compound	symmetry	case	theory	remark	result
reaction Al(C2H5)(Cp)* → Al(C2H5)* + (Cp)* on Al/Sc-terminated Al3Sc(111)	-	-	rev-vdW-DF2	-	Al-C distance in the transition state (breaking bond) 2.34 Å; magnitude of the transition state's imaginary frequency (rigid slab) 14 cm-1; net Bader charge on the adsorbate in the transition state -0.19 e; zero-point correction to the forward barrier 0.00 eV
the reactant complex of the gas-phase protolysis AlH(CH3O)(CH3) + CH3OH → AlH(CH3O)2 + CH4	-	singlet	ωB97X-D3(BJ)	-	entropy at 298 K and 1 bar relative to the separated reactants -154.9 J/(mol K); total Hirshfeld charge on the first reactant's atoms -0.26 e
NH2/NH-terminated β-Si3N4(0001) (6.0 and 6.0 nm⁻², respectively)	-	reaction B-N-H* + AlCl3 → B-N-AlCl2* + HCl (next cycle's ligand exchange; following N-H* + BCl3 → N-BCl2* + HCl and then N-BCl2* + NH3 → N-BCl(NH2)* + HCl and then N-BCl(NH2)* + NH3 → N-B(NH2)2* + HCl; the grafted B is bonded to one NH of the surface), simulation box cross-sectional area: 1.50 nm2	HSE06-D3(BJ)//r2SCAN+rVV10	r2SCAN+rVV10 missed its lab check on barriers	activation barrier (from the adsorbed state) 0.82 eV; transition-state energy (relative to the separated reactants) -1.53 eV; reverse barrier (from the adsorbed products) 0.02 eV; overall barrier (largest rise from any state to a later one, desorption included) 1.25 eV
TiN (titanium nitride)	No. 225	ordered alloy formed by replacing 1 out of every 8 N atoms with O, neutral Ti8N7O cell of symmetry Fm-3m, in tension along [100], other stresses relaxed	RPBE	-	true tensile stress (at 15% tensile strain) 23.7 GPa
Ti diffusion along the coincidence interface of Ru(0001) with N-terminated TiN(111)	-	matched at 16:13 surface cells, rotated by 13.9°, TiN strained by 0.3% and 0.3%	r2SCAN	this method missed its lab check; an idealized interface	segregation energy from its most stable site in bulk Ru (negative if bound) -2.17 eV
Ti2AlN (titanium aluminum nitride)	No. 194	MAX-phase structure under uniaxial tensile stress along [10-10], lateral and shear stresses relaxed to zero	r2SCAN	-	shortest Ti-N distance (among the unstrained crystal's neighbours, at the highest stress) 2.02 Å; longest Ti-N distance (among the unstrained crystal's neighbours, at the highest stress) 2.49 Å; shortest Al-Al distance (among the unstrained crystal's neighbours, at the highest stress) 2.91 Å; longest Al-Al distance (among the unstrained crystal's neighbours, at the highest stress) 3.48 Å; shortest Ti-Al distance (among the unstrained crystal's neighbours, at the highest stress) 2.87 Å; longest Ti-Al distance (among the unstrained crystal's neighbours, at the highest stress) 2.88 Å
α-quartz SiO2(10-10) with 7.6 vicinal silanols per nm²	-	band of the Si-O stretch of OH bonded to Si (the lower in wavenumber of 2 such; 5 modes per cell), computational cell 1.3 nm² in area	r2SCAN+rVV10	-	mean length of the stretching bonds 1.634 Å; Cartesian force constant between the bond's two atoms (along the bond) 25.0 eV/Å²
otherwise H-saturated Ge(001)(2×1)	-	reaction SnCl2(g) → SnCl2* (addition to dangling bonds; the Sn atom bridges the two sites) at the two atoms of one dimer (bare Ge and bare Ge), slab model with a 2.56 nm² lateral cell	r2SCAN+rVV10	-	zero-point correction to the activation barrier (from the adsorbed state) -0.02 eV; zero-point correction to the transition-state energy (relative to the separated reactants) 0.01 eV; zero-point correction to the reaction energy (from the separated reactants to the product) 0.03 eV
bilayer of ZrSSe (S-Zr-Se from the bottom) midway between AbC AcB and AbC BaC stacking	-	stacking order: bottom → top, anions: uppercase	HSE06-D3(BJ) on r2SCAN+rVV10 geometries	not checked against measurements	electrostatic potential step (vacuum above minus below) -113.0 mV
atomic H adsorbed on Al/Ni-terminated NiAl(110) precovered with 2.4 dmap per nm²	-	1.64 nm² cell, dmap: 1-dimethylamino-2-propoxide	r2SCAN+rVV10//rev-vdW-DF2	the same calculation in rev-vdW-DF2 missed its lab check on clean surfaces; the layer rearranges into a lower form than its reference; the clean surface's cell may differ in width	change in adsorption energy from the clean surface (positive if weaker) -0.02 eV
the aqueous equilibrium [Ce(H2PO4)2(H2O)6]⁺ ⇌ [Ce(HPO4)(H2PO4)(H2O)4] + 2 H2O + H⁺	-	ligand, in any protonation state: phosphate	r2SCAN-D4/SMD//B3LYP-D4 with 12 explicit outer waters	the same calculation in ωB97M-V/SMD missed its lab check; the method's mean absolute error on like measurements is 2.6 log units; Ce's f orbital was held fixed, which can move it by several kJ/mol	pKa at 25 °C 8.3
intermediate of the gas-phase ligand exchange PtH(MeCp)(CH3)2 + AlH3 → PtH2(MeCp)(CH3) + AlH2(CH3)	-	singlet, with both the reactant and the product bonds	PBE0-D3(BJ)//ωB97X-D3(BJ)	not checked against measurements	enthalpy at 298 K relative to the separated reactants -45.1 kJ/mol
reaction CoCp2(g) + 5/7 (CH3)3CNH2(g) → Co(s) + 15/7 CpH(g) + 5/7 CH3C(CH2)NH2(g)	-	-	ωB97M-V with measured sublimation enthalpies	this method missed its lab check	reaction enthalpy at 298 K 0.44 eV
gas-phase reaction Ti(OMe)3(OEt) → Ti(OMe)3 + OEt	-	-	a collision-limit estimate on CCSD(T)//PBE0-D3(BJ)	not checked against measurements	log10 of an upper bound on the high-pressure rate constant in s⁻¹ (200 °C) -24.0; log10 of an upper bound on the high-pressure rate constant in s⁻¹ (300 °C) -16.2; log10 of an upper bound on the high-pressure rate constant in s⁻¹ (400 °C) -10.7
solid InF3	R-3c	etch reaction InF3(s) + 3 CF3COOH(g) → In(CF3COO)3(g) + 3 HF(g)	RPBE//r2SCAN+rVV10	only r2SCAN+rVV10 has a lab check's verdict	overall reaction energy per atom removed 1.21 eV
hydroxylated monoclinic ZrO2(-111) surface (4.5 bridging OH/nm²)	-	C atom (bonded to 3 H and N; one of 2 alike) of intact adsorbed HNMe2, adsorbed at an areal density of 0.75/nm²	PBEsol ΔSCF on r2SCAN+rVV10 geometries	not checked against measurements	core-level C 1s binding-energy shift (relative to C bonded to 3 H and N in gaseous HNMe2) -0.84 eV
zircon-type HfO4Si	-	V(O)-Ti(Hf) associate, charge 0, atom: O with 1 Si at 1.66 Å, 1 Ti at 2.06 Å and 1 Hf at 2.22 Å, 2.1 Å from the defect	r2SCAN ΔSCF	such values missed their lab check	core-level O 1s binding-energy shift (relative to the perfect crystal) 0.05 eV; initial-state part of the O 1s shift (relative to the perfect crystal) 0.37 eV; final-state (screening) part of the O 1s shift (relative to the perfect crystal) -0.32 eV
rutile GeO2	No. 136	Ga(Ge)-Al(Ge) associate, charge 0, spin 1, about Cs symmetry, nucleus: Ge with 6 O at 1.83 to 1.95 Å, 1.95 Å from the atom with the most spin	r2SCAN on HSE06 geometries	the isotropic part lacks core polarization	isotropic ⁷³Ge hyperfine coupling a 4.71 MHz; axial ⁷³Ge hyperfine coupling b (A∥ = a + 2b) 0.16 MHz
C2H5 adsorbed on Mo(110) precovered with 3.6 PF3 per nm²	-	1.12 nm² cell	r2SCAN+rVV10//rev-vdW-DF2	the same calculation in rev-vdW-DF2 missed its lab check on clean surfaces	formation energy (against CH4(g) and H2(g)) 0.24 eV; change in adsorption energy from the clean surface (positive if weaker) -0.13 eV
H2O* → OH* + H*, Ru(0001), 3.1 Me-amd nm⁻² precoverage	-	1.59 nm² cell, Me-amd: N,N'-dimethylacetamidinate	rev-vdW-DF2	not checked against measurements	reaction energy (each species adsorbed separately) -0.59 eV
ZrC	Fm-3m	Zn migration by the vacancy mechanism, on C's site, paired with a vacancy of C, rich limits set by the pure elements or spontaneous vacancies, ignoring other compounds	RPBE on r2SCAN geometries	the same calculation in r2SCAN missed its lab check; diffusion in real samples may be far faster	activation energy of diffusion with equilibrium vacancies (Zr-rich) 2.91 eV; activation energy of diffusion with equilibrium vacancies (C-rich) 3.78 eV
hydrogen interstitial defect in amorphous In-Ga-Zn oxide of metal composition In:Ga:Zn = 3:1:2	-	E_F at the CBM, referenced to ½H2	HISS	a learned potential made the glass; not checked against measurements	standard deviation over samples of the formation energy at the most stable site (charge +1) 0.12 eV
decomposition of surface-bound BH3 to surface-bound BH2 and H on Ir(111) with 21.3 coadsorbed B atoms per nm²	-	slab area 1.03 × 10⁻¹⁴ cm² per cell	rev-vdW-DF2	this method missed its lab check on clean surfaces' barriers; the surface itself rearranges; the layer rearranges into a higher form than its reference, and a lower one may exist; the search may have missed a lower arrangement of the layer	activation barrier from the adsorbed reactant 0.31 eV; reverse activation barrier from the separately adsorbed products 1.13 eV; energy of the transition state relative to the gas-phase reactant -2.04 eV
clean (10-10) surface of GaN	-	Cl atom (bonded to Ta, and to Ga of the surface; one of 4 alike) of intact adsorbed TaCl5, adsorbed at an areal density of 1.01/nm²	r2SCAN+rVV10	partly dissociated, with a bond stretched by over 18%	bond length Cl-Ta 2.59 Å; bond length Cl-Ga (to the surface) 2.34 Å; height above the adsorbate-free surface's top heavy atom 2.0 Å